Ba2Ag5AsSe5S (Cm) by r2SCAN -> hole mass (harmonic mean over directions) 1.021 m_e
Ta5Mn (P4/mmm) by HSE06 -> lowest optical phonon at the zone centre (negative if imaginary) 70.29 cm⁻¹
GeCu2O4 (No. 15), -1.2% uniaxial strain along [100] by MACE-MPA-0+D3(BJ) (machine-learned potential) -> volume 11.1 Å³/atom
Rb2LaAgI6 (P-3m1), on the lattice of Cs2LaAgI6 by r2SCAN -> mean distance to the nearest neighbour 3.291 Å, mean distance from the Rb site to its 12 nearest neighbours 4.320 Å
Be2ZnHgS4 (P-42m), -0.5% biaxial strain in the (001) plane by r2SCAN -> static permittivity 10.1
Ni3Ge (No. 194), +1.2% uniaxial strain along [1-100] by r2SCAN -> density of states within about 0.2 eV of the Fermi level 0.653 states/eV per atom, energy relative to the unstrained cell 1.137 meV/atom, uniaxial stress, positive in tension 2.802 GPa
Cu2CdSnTe2S2 (Fmm2) by r2SCAN+D3(BJ) -> volume 25.0 Å³/atom
NaLiHfF6 (No. 149) by rSCAN (remark: doubtful: it includes the strain energy of another functional's geometry) -> energy of formation -3.67 eV/atom